First-principles data

Within AM05, YAlN₂ in P4/mmm is found to have a formation energy per atom of -1.24 eV per atom.